{"formula": "Ir₂La₂Y₃", "sg": "C2/m, No. 12", "xc": "r2SCAN meta-GGA", "resistivity times mean free path along worst axis [×10⁻¹⁶ Ω m²]": 24.2, "spin polarisation of current [%]": 0.0}
{"formula": "H₈N₂O₅S₂", "sg": "Pnma, No. 62", "xc": "r²SCAN+rVV10", "electrons per atom (filled shells, N 2p)": 4.2, "band centre from the valence band top (filled shells, N 2p) [eV]": -8.46, "electrons per atom (filled shells, H 1s)": 0.5, "band centre from the valence band top (filled shells, H 1s) [eV]": -8.54, "electrons per atom (filled shells, S 3p)": 2.2, "band centre from the valence band top (filled shells, S 3p) [eV]": -6.18}